Crystal; Space group; Functional; G [GPa]; Elastic modulus [GPa]; Poisson's coefficient ν; Crystallographic density Dx [g cm⁻³]; Bulk modulus [GPa]; Universal anisotropy; experimental value
Cu₆MnTaS₈; #115; r²SCAN; 25.4; 63.7; 0.25; 4.49; 43.2; 0.49; -
BaCu₂SnSe₄ (BCTSe); #40; r2SCAN+rVV10; 22.7; 58.1; 0.28; 5.56; 43.0; 0.15; density = 5.501 g/cm³ (orthorhombic, X-ray density)